Simulation summary

CHNH(ads) → CNH(ads) + H(ads) on Si-terminated NbSi₂(10-12)
functional: harmonic transition-state theory on r2SCAN+rVV10//rev-vdW-DF2
remark: the same calculation in rev-vdW-DF2 missed its lab check on barriers
log10 of the forward rate constant in s⁻¹ (200 °C): 2.3
log10 of the forward rate constant in s⁻¹ (300 °C): 4.2
log10 of the forward rate constant in s⁻¹ (400 °C): 5.6
log10 of the backward rate constant in s⁻¹ (300 °C, per site at unit coverages): 1.6

CH₃CHC(O)CHCHCHC(a) → CH₃CHC(O)CCHCHC(a) + H(a) on the Ir(111) facet
functional: harmonic transition-state theory on r2SCAN+rVV10//rev-vdW-DF2
remark: the same calculation in rev-vdW-DF2 missed its lab check on barriers
log10 of the forward rate constant in s⁻¹ (200 °C): 5.1
log10 of the forward rate constant in s⁻¹ (300 °C): 6.6
log10 of the forward rate constant in s⁻¹ (400 °C): 7.6
log10 of the backward rate constant in s⁻¹ (300 °C, per site at unit coverages): 7.1